First-principles data

1. 9-cation-layer free-standing (010) slab of C2/m θ-Al₂O₃, indexed on a 11.8 × 2.9 × 5.6 Å cell, bare: r2SCAN+rVV10 (remark: not checked against measurements) average bond length of 2-fold coordinated surface O 1.70 Å, average Bader charge of 2-fold coordinated surface O -1.63 e, average bond length of 3-fold coordinated surface O 1.85 Å, average Bader charge of 3-fold coordinated surface O -1.66 e, average bond length of 4-fold coordinated surface O 1.97 Å, average Bader charge of 4-fold coordinated surface O -1.70 e